Computed values

DFT-r2SCAN run on Hf2O7Sr3 (010) surface (Ccce), O termination above Sr finished: surface energy γ = 0.8 J m⁻²
r2SCAN+rVV10 run on S3Zr (001) surface (P2_1/m), 2 S termination above Zr finished: surface energy γ = 0.2 J m⁻²
DFT-r2SCAN run on Al2Ge2Y (0001) surface (P-3m1), Al termination above Ge finished: surface energy γ = 0.8 J m⁻²
r2SCAN+rVV10 run on CdSb2 (010) surface (Pna2_1), Cd termination above Sb and Sb finished: surface energy γ = 0.5 J m⁻²
DFT-r2SCAN run on Se3V2 (10-1) surface (P2_1/m), Se termination above Se and VSe finished: surface energy γ = 0.2 J m⁻²
DFT-r2SCAN run on InS5Sr2Y (100) surface (Cmc2_1), InS5Sr2Y termination above InS5Sr2Y finished: surface energy γ = 1.0 J m⁻²
DFT-r2SCAN run on silver subfluoride (Ag2F) (P-3m1), (10-10) surface, ending in Ag over F finished: surface energy γ = 0.8 J m⁻²
DFT-r2SCAN run on O4Se4TiY4 (20-1) surface (C2/m), Se termination above Y finished: surface energy γ = 0.5 J m⁻²